Computed values

Task: estimate the r²SCAN result for Bi8Pd3Rh [C2/m] (remark: doubtful: the cell and its end members may not have kept one structure).
Answer: mixing energy relative to Bi2Pd and Bi2Rh in the I4/mmm structure -10.54 meV per atom

Task: estimate the GGA-PBEsol result for Bi4PdRh [P2/m] (remark: doubtful: the cell and its end members may not have kept one structure).
Answer: mixing energy relative to Bi2Pd and Bi2Rh in the I4/mmm structure -16.97 meV per atom